First-principles data

Q: What does hybrid DFT (HSE06) give for a Si DB (O_3 back-bonds) with added Cl, SiO2/Si(001) interface model 2 (within non-crystalline SiO2, 2.6 Å from interface no. 1) (remark: one site in one model; the site was built around H, so may be tight; a lower structure may be missing; not checked against measurements)?
A: The passivation reaction energy (negative if exothermic) exchanging atoms with Cl2 molecules (Fermi level at mid-gap of Si) is -3.18 eV and the passivation reaction energy (negative if exothermic) from HCl, releasing 1/2 H2 (Fermi level at mid-gap of Si) is -2.20 eV.